Crystal	Space group	Case	Method	Remark	Result
hexagonal ScAuIn	No. 187	(11$\bar{2}$0) facet, 11.6 Å slab	HISS	-	N(E) within ~0.2 eV of E$_F$ 0.464 states/eV per atom
Al5NAs4	Cm	neutral F interstitial, 30-atom cell, from the pure elements	WC	doubtful: it includes the strain energy of another functional's geometry	energy of formation -3.74 eV
orthorhombic FeCo$_4$Si$_3$	No. 65	-	DFT (LDA)	-	N(E) within ~0.4 eV of E$_F$ 0.764 states/eV per atom; near-E$_F$ spin polarization -12.66 %; highest spin moment of any atom 0.468 Bohr magnetons
trigonal TaNbCN	No. 156	(11$\bar{2}$0) facet, 8.9 Å slab	DFT-PBEsol	-	E$_{vac}$ − E$_F$ 4.26 eV
tetragonal Ag$_2$TlAlS$_4$	No. 82	Zn substitutional on Ag (site 1 of 2), on 1 of 8 sublattice sites	MACE-MPA-0 (machine-learned potential)	-	substitutional energy -1.02 eV
rhombohedral Ag$_3$AuSe$_2$	No. 155	(10$\bar{1}$0) facet, 6.3 Å slab	MS-B86bl	-	ionization potential (IP) 5.47 eV
Ga2PbBr6	R3	-	rev-vdW-DF2	-	volume per atom 33.3 Å3/atom
InSn2Br5	Fmmm	Zn substituting for In, 1 in 4	DFT-PBEsol	doubtful: the cell's symmetry or starting geometry may have kept it from a lower structure	substitutional energy 1.92 eV
tetragonal Rh$_3$CuGa$_4$	No. 139	(100) facet, 6.0 Å slab	DFT-PBEsol	-	N(E) within ~0.2 eV of E$_F$ 0.522 states/eV per atom
tetragonal Ba$_4$As$_2$O	No. 107	(100) facet, 7.6 Å slab	DFT-PBEsol	-	γ$_{surf}$ 0.63 J m⁻²
triclinic gadolinium pyrogermanate	No. 1	neutral Gd-site vacancy (site 1 of 4), 44-atom simulation cell	DFT-PBEsol	-	total magnetization of the cell 48 Bohr magnetons; highest spin moment of any atom 6.866 Bohr magnetons
WNb3CN3	P3m1	-	DFT-PBEsol	-	N(E) within ~0.2 eV of E$_F$ 0.193 states/eV per atom; modulus of rigidity (Hill average) 231.2 GPa; E$_{VRH}$ 568.3 GPa; elastic stiffness coefficient c$_{11}$ 616.4 GPa; elastic stiffness coefficient c$_{12}$ 237.1 GPa; elastic stiffness coefficient c$_{13}$ 156.5 GPa